Simulation summary

1. PdFeRe (space group P3m1, No. 156), lattice parameters set to ReFeNi values: HLE17 density of electronic states g(E) within roughly 0.2 eV on either side of the Fermi level 0.999 states/eV per atom, average electron speed at the Fermi level 3.704 10⁵ m/s
2. Zr$_3$HfN (space group Pm$\bar{3}$m, No. 221): HISS density of electronic states g(E) within roughly 0.2 eV on either side of the Fermi level 0.780 states/eV per atom
3. RhCaP (space group I4$_1$md, No. 109): DFT (PBEsol) density of electronic states g(E) within roughly 0.2 eV on either side of the Fermi level 0.448 states/eV per atom, VRH shear modulus G 38.34 GPa, VRH-averaged elastic modulus E 103.1 GPa, elastic stiffness c11 152.8 GPa, elastic stiffness c12 63.36 GPa, elastic stiffness c13 95.37 GPa
4. tantalum disulfide (space group R$\bar{3}$m, No. 166), uniaxial strain ε = -0.8% along [1$\bar{1}$00]: r2SCAN+SOC density of electronic states g(E) within roughly 0.2 eV on either side of the Fermi level 0.506 states/eV per atom, average electron speed at the Fermi level 5.244 10⁵ m/s